aqueous [MoO2(C4H4O5)(OH)(H2O)]⁻, distorted octahedral, singlet, ligand bound by 1 alcohol O and 1 carboxyl O, protonated at carboxyl O; ligand, in any protonation state: L-malate | ωB97M-V/SMD//B3LYP-D4 with no outer waters | partial charge on Mo from IAO population analysis: 1.86 e | intrinsic atomic orbital charge on the L-malate ligand: -1.15 e | mean intrinsic atomic orbital (IAO) charge per oxo group: -0.66 e | hydroxide ligand IAO charge: -0.44 e | total IAO partial charge of the H₂O ligand: 0.05 e | IAO charge on the most positive H: 0.432 e
neutral complex [MoO(H3SiO4)(OH)2(H2O)2] in water, distorted octahedral, doublet, ligand bound by 1 O, protonated at O ×3; ligand, in any protonation state: silicate | ωB97M-V/SMD//B3LYP-D4 with no outer waters | partial charge on Mo from IAO population analysis: 1.80 e | H3SiO4 ligand group charge from intrinsic atomic orbital analysis: -0.55 e | mean partial charge per coordinated hydroxide in the intrinsic atomic orbital basis: -0.47 e | IAO charge q(O) of the oxo group: -0.58 e | average H2O ligand charge (IAO): 0.13 e | IAO charge on the most positive H: 0.440 e
aqueous [MoOCl2(OH)3]²⁻, distorted octahedral, doublet | ωB97M-V/SMD//B3LYP-D4 with no outer waters | partial charge on Mo from IAO population analysis: 1.66 e | ⟨q_IAO⟩ of the Cl ligands: -0.71 e | mean partial charge per coordinated hydroxide in the intrinsic atomic orbital basis: -0.53 e | IAO charge q(O) of the oxo group: -0.67 e | IAO charge on the most positive H: 0.384 e | Nα − Nβ on Mo: 1.00